DFT results

tetragonal CaPd₂GeSi (100) surface (space group I4mm), 6.3 Å thick film by HSEsol+SOC (remark: doubtful) => electronic density of states near the Fermi level (within about 0.2 eV) 0.484 states/eV per atom
Pb3Hg3SeTe2S3 (space group Cm) by GGA-PBEsol => calculated VBM–CBM gap 0.38 eV
trigonal Y₃AsTe₂ (space group P3̄m1) by r²SCAN => electronic density of states near the Fermi level (within about 0.4 eV) 0.474 states/eV per atom
orthorhombic Bi₃Sb₃O₃AsS₅ (space group Cmm2), mid pair by HSE06+D3(BJ) => calculated electronic gap between occupied and empty levels 0.000 eV
monoclinic PtPdNi₂SiGe₃ (space group Pm) by GGA-PBEsol => electronic density of states near the Fermi level (within about 0.4 eV) 0.312 states/eV per atom, mixing enthalpy with respect to Pm PtPdNi₂Ge₄ and Pm PtPdNi₂Si₄ 5.929 meV atom⁻¹
trigonal Hf₂Ni₁₂Si₇ (space group P3̄), Ga atom occupying a Si lattice site (6-fold site), 1/14 substitution by r²SCAN => a-axis lattice constant 9.182 Å, cell length c 3.505 Å, average distance from the dopant site to its 6 nearest neighbors 2.355 Å, atomic volume change ΔΩ/Ω0 0.519 %
monoclinic SbSe (space group C2/m) by LDA => electronic density of states near the Fermi level (within about 0.2 eV) 0.196 states/eV per atom, average electron speed at the Fermi level 4.626 10⁵ m/s
CaPtSn (space group P-62m), (10-10) surface, 6.4 Å film by HSE => electronic density of states near the Fermi level (within about 0.2 eV) 0.332 states/eV per atom
orthorhombic zinc metasilicate (ZnSiO₃) (space group Pnma), (100) face, 9.8 Å thick film by HISS => ionisation energy 7.99 eV
orthorhombic SnAl₂O₄ (space group Ama2), neutral Al-site vacancy, 42-site supercell, all Δμ = 0 relative to the elemental phases by r²SCAN => defect formation enthalpy ΔHf 9.42 eV
orthorhombic ZrSnTe₄ (space group Cmc2₁), two-dimensional structure, thickness 1 layer by GW (G0W0 from r²SCAN) => calculated VBM–CBM gap 1.60 eV
titanium diselenide (TiSe₂), As atom occupying a Se lattice site in a sheet, 1/24 substitution by GGA-PBEsol => workfunction 5.42 eV
BaRh2In (space group R-3m), (11-20) surface, 4.6 Å film by SevenNet-0 (machine-learned potential) => surface energy γ 0.87 J/m²
trigonal LaYCu₂O₄ (space group P3̄m1) by GGA-PBEsol => mean atomic volume 16.4 A^3/atom
monoclinic iron monophosphide (FeP) (space group C2/m) by GGA-PBEsol => Debye temperature ΘD from the average sound velocity 547.9 K
tetragonal RhPtAl₂ (space group P4/mmm) by r²SCAN => mass density 10.59 g/cm3, average distance from each atom to its closest neighbor 2.632 Å, average bond length from Rh to its 8 closest atoms 2.632 Å, average bond length from Pt to its 8 closest atoms 2.632 Å
Hf2CS (space group R3m), N substituting for S, 11.1% N by r²SCAN => a-axis lattice constant 3.349 Å, cell length c 18.03 Å, average distance from the dopant site to its 6 nearest neighbors 2.526 Å, atomic volume change ΔΩ/Ω0 -1.708 %
Cs2AuMnBr6 (space group I4/mmm), neutral Au-on-Cs antisite, 30-atom cell by r²SCAN => total spin magnetic moment of the cell 12 μB, largest atomic spin magnetic moment 4.011 μB
monoclinic HfZn₃AlGa₂ (space group C2/m) by SevenNet-0 (machine-learned potential) => mean atomic volume 18.3 A^3/atom
hexagonal TiTaAl (101̄0) surface (space group P6₃/mmc), 7.9 Å thick film by HSE => calculated VBM–CBM gap 0.00 eV
Ti5RhPd4 (space group P4/mmm), (101) surface, 8.4 Å film by r²SCAN+D3(BJ) => electronic density of states near the Fermi level (within about 0.2 eV) 1.116 states/eV per atom
tetragonal NiPdCu₄Zn₆ (space group I4/mmm) by LDA (VWN) => electronic density of states near the Fermi level (within about 0.4 eV) 0.333 states/eV per atom
alpha-Ti (space group P63/mmc) by BLYP => electronic density of states near the Fermi level (within about 0.4 eV) 1.431 states/eV per atom
AgInTe2 (space group P3m1), (11-20) surface, 6.8 Å film by LDA => ionisation energy 5.32 eV